Calculated properties

Formula & Symmetry & System & Theory & Remark & Result \\
\hline
C2 N2 Ta1 Ti3 & P-6m2, hexagonal & - & DFT-LDA & - & density of states within about 0.2 eV of the Fermi level 0.390 states/eV per atom \\
ordered Mg0.6Zn0.4O & R-3m, rhombohedral & - & rigid-ion Morse (force field) & - & shear modulus (Hill average) 105.4 GPa; Young's modulus (Hill average) 263.8 GPa; elastic constant C11 320.4 GPa; elastic constant C12 107.7 GPa; elastic constant C13 101.9 GPa; elastic constant C33 326.5 GPa \\
Al2 Co1 & Fm-3m, cubic & in the PtAl2 lattice & DFT-LDA & without LO-TO splitting & top optical phonon 255 cm-1 \\
ordered Mg0.5Hg0.5GeAs2 & I-4, tetragonal & uniaxial [001] strain of +1.2% & PET-OMAD-S (machine-learned potential) & - & lowest optical phonon at the zone centre (negative if imaginary) 31.11 cm⁻¹ \\